CuV₇ [Im3̄m, #229] was studied in r²SCAN, where its density of states within about 0.2 eV of the Fermi level equals 1.300 states/eV per atom, its shear modulus (Hill average) equals 42.26 GPa, its Young's modulus (Hill average) equals 118.1 GPa, its elastic constant C11 equals 271.6 GPa, its elastic constant C12 equals 151.1 GPa and its elastic constant C44 equals 33.21 GPa. Within GGA-PBEsol, Hf3Mn2Ag [P4/mmm] (at 10 GPa) is found to have a density of states within about 0.2 eV of the Fermi level of 0.763 states/eV per atom. Within HSEsol, V2GaC [P63/mmc] (-1.2% biaxial strain in the (10-10) plane) is found to have a density of states within about 0.2 eV of the Fermi level of 0.404 states/eV per atom, an energy relative to the unstrained cell of 4.717 meV/atom and a mean in-plane stress, positive in tension of -5.711 GPa. Within r²SCAN, PtCo2Ge4 [R-3m] is found to have a density of states within about 0.2 eV of the Fermi level of 0.461 states/eV per atom. MoWNb₂ [P4/mmm, #123] was studied in GGA-PBEsol, where its density of states within about 0.2 eV of the Fermi level equals 0.590 states/eV per atom, its mean Fermi velocity equals 7.491 10⁵ m/s, its shear modulus (Hill average) equals 87.09 GPa, its Young's modulus (Hill average) equals 233.4 GPa, its elastic constant C11 equals 411.1 GPa and its elastic constant C12 equals 159.8 GPa. Within GGA-PBEsol, Al₃Nb₄ [I4/mmm, #139] (+3% isotropic strain within the (001) plane) is found to have a density of states within about 0.2 eV of the Fermi level of 0.951 states/eV per atom, an energy relative to the unstrained cell of 23.23 meV/atom and a mean in-plane stress, positive in tension of 7.385 GPa. Within GGA-PBEsol, simple cubic Sb is found to have a density of states within about 0.2 eV of the Fermi level of 0.499 states/eV per atom and a mean Fermi velocity of 15.81 10⁵ m/s. Within LDA, Ti₅Si [Cmmm, #65] (remark: doubtful: the average over energy may be far from the value at the Fermi level itself, and can even change the other way) is found to have a density of states within about 0.2 eV of the Fermi level of 1.268 states/eV per atom. Sc2Ru6B [Fm-3m] was studied in HSE, where its density of states within about 0.2 eV of the Fermi level equals 0.692 states/eV per atom. famatinite Cu₃SbS₄ [I4̄2m, #121] (+1.6% axial strain along [110] at fixed cross-section) was studied in GGA-PBEsol, where its density of states within about 0.2 eV of the Fermi level equals 0.274 states/eV per atom, its energy relative to the unstrained cell equals 1.692 meV/atom and its uniaxial stress, positive in tension equals 1.903 GPa. Within r²SCAN, NbZrRuN₂ [R3m, #160] (-1% uniaxial deformation along [0001]) is found to have a density of states within about 0.2 eV of the Fermi level of 0.560 states/eV per atom, an energy relative to the unstrained cell of 1.480 meV/atom and a uniaxial stress, positive in tension of -3.533 GPa. Within vdW-DF3-opt1, TiSnPtSe6 [P3m1] (+2% uniaxial strain along [1-100]) is found to have a density of states within about 0.2 eV of the Fermi level of 0.233 states/eV per atom. Within GGA-PBEsol, Ba2LiIn7 [P-4m2] (remark: doubtful) is found to have a density of states within about 0.2 eV of the Fermi level of 0.363 states/eV per atom. TiAg2Al5 [I4/mmm] was studied in WC, where its density of states within about 0.2 eV of the Fermi level equals 0.258 states/eV per atom. Ga₂La [P6/mmm, #191] (+1% uniaxial deformation along [11̄00]) was studied in HSE, where its density of states within about 0.2 eV of the Fermi level equals 0.396 states/eV per atom, its mean Fermi velocity equals 6.256 10⁵ m/s, its energy relative to the unstrained cell equals 1.191 meV/atom and its uniaxial stress, positive in tension equals 1.562 GPa. 1T-TiSe₂ (+1.5% axial strain along [112̄0] at fixed cross-section) was studied in rev-vdW-DF2, where its density of states within about 0.2 eV of the Fermi level equals 0.333 states/eV per atom, its mean Fermi velocity equals 3.572 10⁵ m/s, its energy relative to the unstrained cell equals 1.400 meV/atom and its uniaxial stress, positive in tension equals 1.643 GPa. beta-Nb₂C [P3̄1m, #162] (P = 3 GPa) was studied in OFR2, where its density of states within about 0.2 eV of the Fermi level equals 0.428 states/eV per atom. NpAsS [P4/nmm, #129] (+1.5% isotropic strain within the (001) plane) was studied in r²SCAN, where its density of states within about 0.2 eV of the Fermi level equals 0.557 states/eV per atom, its spin polarisation near the Fermi level equals 72.89 %, its largest spin moment on one atom equals 3.577 μB, its energy relative to the unstrained cell equals 6.373 meV/atom and its mean in-plane stress, positive in tension equals 3.015 GPa. Within r²SCAN, Ti4AlC2O [P-6m2] (on the lattice of Ti4GaC2O) is found to have a density of states within about 0.2 eV of the Fermi level of 0.360 states/eV per atom, a shear modulus (Hill average) of 143.7 GPa, a Young's modulus (Hill average) of 344.3 GPa, an elastic constant C11 of 394.1 GPa, an elastic constant C12 of 84.73 GPa and an elastic constant C13 of 92.99 GPa. Within LAK, Al₂NiRu [P4/mmm, #123] (+2% isotropic strain within the (100) plane) is found to have a density of states within about 0.2 eV of the Fermi level of 0.197 states/eV per atom and a mean Fermi velocity of 6.941 10⁵ m/s. Within r2SCAN+D3(BJ), Zr₂TiSe₃Te₂S [Cm, #8] (at the lattice parameters of HfZr₂Se₃Te₂S) is found to have a density of states within about 0.2 eV of the Fermi level of 0.188 states/eV per atom. Zr2TiWSi4 [Pm] (+2.25% biaxial strain in the (001) plane) was studied in GGA-PBEsol, where its density of states within about 0.2 eV of the Fermi level equals 0.612 states/eV per atom, its energy relative to the unstrained cell equals 13.57 meV/atom and its mean in-plane stress, positive in tension equals 5.828 GPa. Co₅Y₂P₂ [P4/mmm, #123] (+3% biaxial strain in (001), no Poisson relaxation) was studied in optB86b-vdW, where its density of states within about 0.2 eV of the Fermi level equals 0.678 states/eV per atom, its spin polarisation near the Fermi level equals -30.86 % and its largest spin moment on one atom equals 0.457 μB. Al₄N₂AsSb [P4̄m2, #115] (at the lattice parameters of Ga₄N₂AsSb) was studied in HSE, where its density of states within about 0.2 eV of the Fermi level equals 0.163 states/eV per atom.